Simulation summary

amorphous Al2O3 surface bearing 7.2 OH groups per nm², reaction O-H* + MoO2Cl2 → O-MoO2Cl* + HCl at a full inhibitor layer of butylsilane (bound by SiH3(nBu) + H* → SiC4H11* + H2; 2.7 per nm²), less one molecule per cell,, 1.11 nm² cell, gas at 10 Pa by transition-state theory on ωB97M-V//r2SCAN+rVV10 (remark: not checked against measurements; a higher saddle may lie on the way; an unconfirmed saddle; one patch of a glass that a learned potential made; the slab has a lower form; with estimated vibrations) -> Arrhenius Ea of the reaction from the adsorbed state at 400 °C 0.45 eV, log10 of the first-order rate constant for reaction of the adsorbed species, in s⁻¹, at 400 °C 9.9, common logarithm of the rate coefficient for the reverse process (per second) at 400 °C 10.8, log10 of the reaction probability at 400 °C -2.8